{"compound": "Rb2Li4Ac2BiSb3", "space_group": "Cm, #8", "method": "r²SCAN", "calculated band gap [eV]": 1.09}
{"compound": "Ca3GaO", "space_group": "Pm-3m, #221", "system": "germanium-for-gallium substitution (Ge_Ga), 1 in 8", "method": "r²SCAN", "remark": "doubtful", "substitution energy E_sub [eV]": -0.91}
{"compound": "L12 Fe3Pt", "space_group": "Pm-3m, #221", "experimental value": "ordered moment 2.7 μB (Cu3Au type, for Fe, 4.2 K, atomically ordered)", "method": "LDA", "D(E) averaged from about 0.4 eV below to about 0.4 eV above E_F [states/eV per atom]": 1.390, "spin polarization around the Fermi energy [%]": -27.73, "highest spin moment of any atom [μ_B]": 2.573}
{"compound": "Ba2CaIn2Sb4", "space_group": "C2/m, #12", "system": "(010) facet, 10.2 Å film", "method": "r²SCAN", "remark": "doubtful", "D(E) averaged from about 0.2 eV below to about 0.2 eV above E_F [states/eV per atom]": 0.368}
{"compound": "PdAgO2", "space_group": "C2/m, #12", "system": "(100) facet, 11.5 Å film", "method": "MS0", "remark": "doubtful: it includes the strain energy of another functional's geometry", "specific surface energy [J/m^2]": 1.02}
{"compound": "Co5Pt3Ge4", "space_group": "Pm, #6", "method": "PBEsol+DMFT", "long-time d-shell moment in the paramagnet (maximum over sites) [μ_B]": 0.807, "maximum instantaneous local moment of a d shell [μ_B]": 1.553, "quasiparticle mass enhancement": 2.144}
{"compound": "MgAl2GeO6", "space_group": "C2/c, #15", "system": "(001) facet, 10.0 Å film", "method": "HSE06", "calculated band gap [eV]": 4.45}
{"compound": "Ga2AlNP2", "space_group": "Cm, #8", "system": "neutral phosphorus-site vacancy (V_P) (site 3 of 4), 36-atom cell, from the pure elements", "method": "HSE06", "remark": "doubtful: it includes the strain energy of another functional's geometry", "E_f [eV]": 1.36}